r2SCAN+rVV10 run on C13H18N2O6 (space group P-1) finished: electrons per atom (filled shells, C 2p) = 2.6, band centre from the valence band top (filled shells, C 2p) = -5.28 eV, electrons per atom (filled shells, H 1s) = 0.6, band centre from the valence band top (filled shells, H 1s) = -6.17 eV, electrons per atom (filled shells, O 2p) = 4.7, band centre from the valence band top (filled shells, O 2p) = -4.20 eV